Computed values

tetragonal ordered Ga0.25Al0.75P0.5Sb0.5 [P-4m2, no. 115], +2% biaxial strain in the (001) plane / PBE / me* 0.14 m0
trigonal ordered W0.5Mo0.5SSe [P3m1, no. 156] / LDA+SOC (remark: doubtful: it includes the strain energy of another functional's geometry) / heat of formation -0.83 eV/atom